| Formula | Symmetry | Theory | Interband contribution to ε$_2$ at 0.5 eV | Interband contribution to ε$_2$ at 0.75 eV | Interband contribution to ε$_2$ at 1 eV | Interband contribution to ε$_2$ at 1.25 eV | Interband contribution to ε$_2$ at 1.5 eV | Interband contribution to ε$_2$ at 2 eV |
|---|---|---|---|---|---|---|---|---|
| CsCl-type RuSi | Pm-3m | DFT-r2SCAN | 17 | 10 | 7.4 | 6.7 | 8.5 | 11 |